First-principles data

We ran r²SCAN on Cu₃Bi₂YO₆ [C2/m] (remark: doubtful: the cell and its end members may not have kept one structure) and found that its alloy formation enthalpy from the R3̄m parent compounds YCuO₂ and BiCuO₂ is -9.834 meV per atom.